crystal, symmetry, system, method, remark, result
hydroxylated (-111) surface of monoclinic HfO2 with 2.3 terminal OH/nm² and 2.3 bridging OH/nm², -, "band of the scissor of CH2 bonded to two C (mixed with the antisymmetric deformation of CH3 bonded to C; one mode per cell) at the reacting site after the step O-H* + Si(nPr)Cl3 → O-Si(nPr)Cl2* + HCl, simulation cell of 1.3 nm²", r2SCAN+rVV10, such values missed their lab check in r2SCAN+rVV10; the product may have lower forms, vibrational frequency in the harmonic approximation 1480 cm⁻¹
slab of Pca2_1 Hf0.5Zr0.5O2(111) in contact on both sides with the (111) surface of short-circuited iridium electrodes, -, "6 cation planes thick, ordered alloy, fcc Ir strained to fit the film, abrupt single-domain model, polarization counted from cubic fluorite, polarized from bottom to top, with one O vacancy just above cation plane 4 from the bottom (by its place in the cubic fluorite), on a site that is fourfold in the bulk, one per 45 Å², neutral cell, planes counted from the interface that the polarization points away from", r2SCAN+rVV10, not checked against measurements, plane-resolved DOS at E = E_F in cation plane no. 1 0.057 per eV per cation; plane-resolved DOS at E = E_F in cation plane no. 2 0.0044 per eV per cation; plane-resolved DOS at E = E_F in cation plane no. 3 0.036 per eV per cation; plane-resolved DOS at E = E_F in cation plane no. 4 0.41 per eV per cation; plane-resolved DOS at E = E_F in cation plane no. 5 0.15 per eV per cation; plane-resolved DOS at E = E_F in cation plane no. 6 0.084 per eV per cation
amorphous InGaZnO4 (cooled at 3 K/ps), -, "Zn atom (bonded to 5 O; to 4 O without the defect; 2.54 Å from the defect) at interstitial H (charge +1; as a hydroxyl; nearest metals Ga at 2.4 Å, Zn at 2.5 Å, In at 2.9 Å, Zn at 3.0 Å and Ga at 3.3 Å)", DFT-r2SCAN, such values missed their lab check; a learned potential made the glass, ⁶⁷Zn quadrupole coupling C_Q (eQV_zz/h) -19.2 MHz; EFG asymmetry parameter η 0.66
NH3 adsorbed on Rh(111) precovered with 1.3 hfac per nm², -, "1.57 nm² cell, hfac: hexafluoroacetylacetonate", RPBE//rev-vdW-DF2, the same calculation in rev-vdW-DF2 missed its lab check on clean surfaces; the clean surface's cell may differ in width, coverage-induced change in adsorption energy from the clean surface (positive if weaker) -0.40 eV
hexagonal Ti, P63/mmc, "freestanding 1.78 nm (10-10) film, 14-atomic-layer slab, Ti termination on both sides, each cut 0.85 Å above the adjacent layer, 300 K, current ∥ [0001]", DFT-r2SCAN, "not checked against measurements; magnetic here, unlike the bulk, perhaps spuriously; functionals differ widely on its moments; the density wasn't fully converged; its bands differ slightly from the self-consistent ones", conductance per unit width in the ballistic limit 12.9 G₀/nm; ballistic Landauer conductance per cross-sectional area G/A 0.560 ×10¹⁵ S/m²; ballistic G/A as a fraction of the bulk value 0.817; conductivity normalised by its bulk value at the same constant τ 0.655; majority-spin fraction of the ballistic conductance 51 %
amorphous 2:3:1 indium-gallium-zinc oxide, -, "O atom (bonded to 2 Ga and 2 Zn at 1.84 to 2.34 Å), pristine structure from quench run 3", HSE06 on r2SCAN geometries, such values missed their lab check; a learned potential made the glass, ¹⁷O quadrupolar coupling constant C_Q -3.44 MHz
Ir(111) slab with a p(2×2) array of O adatoms in threefold fcc positions (¼ monolayer), -, "Ir atom (bonded to 5 C, and to O and 3 Ir of the surface) of intact adsorbed (1,3-cyclohexadiene)(methylcyclopentadienyl)iridium, at a coverage of 0.98/nm²", PBEsol ΔSCF on r2SCAN+rVV10 geometries, "its lab check passed, but had no case like this; partly dissociated, with a bond stretched by over 18%; a bond of the surface opens; less sure for a transition metal in a compound", "binding energy of the Ir 4f7/2 photoemission line (zero at the Fermi level, calibrated using one measured line) 61.07 eV; XPS chemical shift of Ir 4f7/2 from the substrate component 0.26 eV"
amorphous oxide of Ga and Zn in the atomic ratio 2:1, -, "Ga atom (bonded to 4 O; 3.27 Å from the defect) at an O vacancy (charge +2; the missing O was bonded to 2 Ga and 1 Zn; nearest metals Zn at 2.4 Å, Ga at 2.5 Å, Ga at 2.8 Å, Ga at 2.9 Å and Zn at 3.3 Å)", DFT-r2SCAN, "not checked against measurements; a learned potential made the glass; without the cell's charged background, about 0.2 eV higher per unit of positive charge; with the core hole its sign may differ", initial-state contribution to the Ga 1s binding energy shift from the average over Ga atoms in the defect-free film -0.55 eV; initial-state gallium 1s core-electron binding energy minus that of the same atom without the defect -0.37 eV
clean rutile TiO2 (110) surface, -, "ordered monolayer of the sulfonic acid C8H18O3S (R-SO3H → RSO3* + H*, R = octyl, H* on a surface anion), 3.49 × 10¹⁴ molecules/cm², 2 per cell", rev-vdW-DF2, this kind of calculation missed its lab check; sensitive to the slab's thickness; such tilts were far too large, average tilt of the tails away from the perpendicular to the surface 50 °
"(111) crystal plane of beta-phase PbF2, as a surface", -, "reaction Pb(C2H5)2* → Pb vacancy + Pb(C2H5)2(g) at a top Pb atom (originally bonded to 7 F), cell area 1.35 nm²", r2SCAN+rVV10, not checked against measurements; a state may be metastable; includes a rearrangement of the surface; may include a rearrangement of the surface; the vacancy's form may be peculiar to r2SCAN+rVV10, energy cost of releasing the etch product from the surface into the gas phase 1.30 eV
Al(CH3)2 on Al/Ir-terminated IrAl(110) with 9.8 preadsorbed F atoms/nm², -, A = 1.02 nm², rev-vdW-DF2, the surface itself rearranges; an adsorbed state may be short-lived; the layer has a lower arrangement that the search missed; the search may have missed a lower arrangement of the layer; may include a further rebuilding of the surface, largest Al-C bond length inside the adsorbate 1.95 Å; d_C–H of the adsorbed species 1.10 Å
diffusion of the pair of substitutional Si and a vacancy on Rh sites along the Σ5 (310)[001] symmetric tilt grain boundary in CsCl-type RhAl, -, -, DFT-r2SCAN, not checked against measurements, migration energy barrier in the [001] direction 1.67 eV
silicon-rich hydrogenated amorphous silicon nitride (SiN:H) with 13% H (modelled as Si52N56H16), -, "reaction Si-H + H2 → Si-H + H2 of one molecule with one Si-H bond, at one 1.5 Å bond picked for a low transition state, with the attacked Si bonded to 1 H, 1 N and 2 Si, and the leaving H to 1 Si", rev-vdW-DF2 on r2SCAN+rVV10 geometries, "barely checked against measurements; the glass is a bond-switching model; probably about 0.2 eV too low, to judge by coupled cluster on molecules; a higher saddle may lie on the way", barrier height ΔE‡ relative to the infinitely separated molecule and glass 2.25 eV; transition-state energy above the molecule's lowest state beside the bond 0.88 eV
"V-doped InGaZnO4 (R3m, 11.1% of Zn sites substituted, 1.4×10²¹ cm⁻³)", -, "Ga/Zn layer-ordered crystal, charge-neutral dopants repeated periodically, cell at the pristine-host r2SCAN lattice, dopant site symmetry m (Cs)", DFT-r2SCAN, not checked against measurements, mag. moment/dopant 2.01 Bohr magnetons
amorphous In-Ga-Zn oxide (In:Ga:Zn = 3:2:1), -, "O atom (bonded to 3 In; 2.60 Å from the defect) at interstitial H (charge +1; as a hydroxyl; nearest metals Zn at 2.3 Å, In at 2.4 Å, In at 2.6 Å, In at 2.7 Å and In at 3.5 Å)", HSE06 on r2SCAN geometries, such values missed their lab check; a learned potential made the glass, ¹⁷O quadrupolar coupling constant C_Q 6.35 MHz
anatase-type TiO2–SnO2 superlattice with (100) stacking, -, "2 and 2 cation planes in turn, stress-free, space group Pmna", r2SCAN+rVV10, not checked against measurements, mean bond distance around Ti 1.961 Å; shortest bond distance involving titanium 1.867 Å; effective coordination number (ECN) of titanium 5.7; Δr_max(Ti) from the ideal site 0.10 Å; mean bond distance around Sn 2.037 Å; shortest bond distance involving tin 2.010 Å